DFT results

Mg$_{2}$Al$_{2}$Se$_{3}$S$_{2}$ (P-3m1)
functional: r²SCAN+rVV10
electron mass m* in the basal (ab) plane: 0.31 m₀
effective mass of electrons along the crystallographic c axis: 1.1 m₀

CaAu2Al (Pnma)
functional: r2SCAN
remark: metallic, and in good metals electrons carry most of the heat
B/G: 2.68
speed of longitudinal sound waves: 3.54 km/s
sound velocity v$_{T}$ (shear mode): 1.77 km/s
average sound velocity: 1.98 km/s
Debye characteristic temperature: 216 K
κ$_{min}$: 0.53 W m-1 K-1